Calculated properties

PBEsol on HSE06 geometries gives the (Ti_Mg–B_Mg) defect complex in magnesium monoxide (charge -1, spin 1, about Cs symmetry, nucleus: O with 5 Mg at 1.96 to 2.07 Å, 3.68 Å from the atom with the most spin, mean of 2 alike) a Fermi contact hyperfine coupling a_iso of ¹⁷O of -12.4 MHz, an anisotropic ¹⁷O hyperfine coupling constant b (A∥ = a + 2b) of -2.09 MHz, a ¹⁷O quadrupolar coupling constant CQ of 1.21 MHz and a spin-up minus spin-down electron count in the atom's Voronoi cell of 0.030 electrons. rev-vdW-DF2 gives substitutional Ti at the Ta site 3.3 Å below the Si-terminated TaSi2(10-12) surface a minimum Ti–Ta interatomic distance of 3.20 Å. G0W0@ωB97X-D3(BJ)//ωB97X-D3(BJ) gives gaseous ReBr3 (name: rhenium tribromide) (remark: not checked against measurements) a BE of occupied level 19 (levels counted from the highest, degeneracies grouped) of 24.2 eV and a BE of occupied level 20 (levels counted from the highest, degeneracies grouped) of 24.6 eV. rev-vdW-DF2 predicts that the decomposition of surface-bound IrCl(CO)3 to surface-bound Ir(CO)3 and Cl on Si-terminated IrSi(011) (b < a < c) bearing an H precoverage of 10.2 per nm² (1.57 nm² surface supercell) (remark: this method missed its lab check on clean surfaces' barriers; the layer rearranges into a higher form than its reference, and a lower one may exist; any barrier to entering the layer is left out) has an energy of the activated complex relative to the reactant in the gas phase of -1.67 eV. r2SCAN-D4//ωB97X-D3(BJ) predicts that the gas-phase ion-pair formation e⁻ + Cr(CO)4(NCMe) → Cr(CO)3(NCMe)⁻ + CO⁺ + e⁻ (NCMe: acetonitrile) (remark: not checked against measurements) has a thermochemical threshold at 0 K of 13.42 eV. RPBE//rev-vdW-DF2 predicts that the reaction N2H4* → 2 NH2* on Rh(111) precovered with 9.9 CO per nm² (1.01 nm² cell) (remark: any barrier to entering the layer is left out) has an energy of the activated complex relative to the reactant in the gas phase of 0.77 eV. HSE06 ΔSCF on r2SCAN+rVV10 geometries predicts that a Sn atom (in C5H15N2Sn; bonded to 2 N and C, and to 2 O of the surface) of the adsorbed product of the step O-H* + SnMe(NMe2)3 → O-SnMe(NMe2)2* + HNMe2 on ZnO(0001) (wurtzite, hydroxylated, 5.6 bridging OH/nm²) (surface concentration Γ = 0.92 nm⁻²) (remark: not checked against measurements; the slab has an unscreened polarization field; the product may have lower forms) has a core-level Sn 3d5/2 binding-energy shift (relative to Sn bonded to 3 N and C in gaseous SnMe(NMe2)3) of -2.31 eV. LDA on r2SCAN+rVV10 geometries gives a shorted capacitor of polar (Pca21) HfO2 (111) between Ru(0001) electrodes (6 cation planes thick, hcp Ru strained to fit the film, abrupt single-domain model, polarization counted from cubic fluorite, with 1/2 H added for each outermost cation at its top interface, polarized toward the top interface) (remark: not checked against measurements; includes any change in the interface's reconstruction) a ΔE relative to the stoichiometric interface, H2 reference at 0 K, uncorrected of -0.73 eV per H added. HSE06 ΔSCF on r2SCAN geometries predicts that the (O_i–Ta_Hf) defect complex in hafnium zirconate in Pc, No. 7 (polar orthorhombic phase, Hf and Zr in alternate (001) planes, charge -1, atom: Hf with 8 O at 2.05 to 2.36 Å, 4.2 Å from the defect) (remark: such values missed their lab check, which had only other elements; the frozen core may make Hf's shifts 10 to 20% too large) has a Hf 4f core-level shift relative to the perfect crystal of -0.09 eV. r²SCAN predicts that an isolated [001] nanowire with a diameter of 0.61 nm, made of palladium monosilicide in Pnma, No. 62 (12-atom Pd6Si6 repeat unit, axial transport at 300 K) (remark: not checked against measurements) has a Sharvin conductance of 1.50 G₀, a ballistic electrical conductance divided by cross-section area of 0.401 ×10¹⁵ S/m², a bulk-normalized ballistic conductance per area of 0.876 and a σ/σ_bulk (same constant τ) of 0.251. r2SCAN+rVV10 predicts that the band of the Si-H stretch of SiH bonded to B, two Si and Sn (one mode per cell) at the reacting site after the step BH3(g) → BH2* + H* (at the two atoms of one dimer (bare Si and bare Sn)) on (2×1) reconstruction of clean Si(001) (2.4 nm² supercell) (remark: the product may have lower forms) has a mean bond length ⟨r⟩ of the stretching bonds of 1.504 Å and a Cartesian spring constant between the bonded atoms along the internuclear axis of 14.8 eV/Å². PW6B95-D3(BJ)//ωB97X-D3(BJ) gives the ligand-exchange pathway from SiHCl(CH3)2 + BH3 to SiH2ClCH3 + BH2CH3 in the gas phase (remark: not checked against measurements) a ΔH‡ (298 K, singlet path, vs. separated reactants) of 38.2 kJ/mol. PBEsol on HSE06 geometries gives the (Y_La–Ge_La) defect complex in hexagonal lanthanum sesquioxide (charge 0, spin 1/2, about Cs symmetry, nucleus: La with 7 O at 2.38 to 2.78 Å, 3.93 Å from the atom with the most spin, mean of 2 alike) (remark: this charge is never the stable one; the isotropic part lacks core polarization) a ¹³⁹La isotropic hyperfine coupling constant of 11.0 MHz and an anisotropic ¹³⁹La hyperfine coupling constant b (A∥ = a + 2b) of 1.36 MHz. RPBE//r2SCAN+rVV10 gives the reaction 1/2 S2(g) → S(surface) on 8.2 S atoms nm⁻² on initially bare CoSi2(111) ending in a Si-Co-Si trilayer (surface unit cell of 1.10 nm²) (remark: not checked against measurements; a rebuilt layer, which a real surface needn't reach) a ΔEr averaged over coverage from 0 to this value of -1.59 eV and a mean reaction energy between 3.6 nm⁻² and this coverage of -1.63 eV. r2SCAN molecular dynamics gives the recoil ejection of Hf from the surface of bare amorphous HfO2 plus 2.5 HCl/nm² (kick along the outward normal to the Hf atom, which has 5 Hf-O and 2 Hf-Cl bonds to the surface and lies 1.56 Å below the highest atom, 1.19 nm² cell at 0 K, one trajectory after a recoil of 19.06 eV, the departing fragment being the kicked atoms with any ligands that hung on them, less any that have broken away) (remark: may be off, as the trajectory didn't conserve energy well; a learned potential made the glass) a vertical rise of the escaping fragment at 131.8 fs of 3.51 Å, a vertical rise of the escaping fragment at 185.8 fs of 4.01 Å, a vertical rise of the escaping fragment at 230.8 fs of 4.52 Å, a vertical rise of the escaping fragment at 263.33 fs of 5.00 Å and a vertical rise of the escaping fragment at 305.67 fs of 5.50 Å. RPBE//rev-vdW-DF2 gives Al(N(CH3)2)(dmap) adsorbed on Al-terminated NiAl(100) (dmap: 1-dimethylamino-2-propoxide) (remark: the same calculation in rev-vdW-DF2 missed its lab check) a ΔEf (vs. Al(s), CH4(g), H2O(g), NH3(g), H2(g)) of 5.71 eV.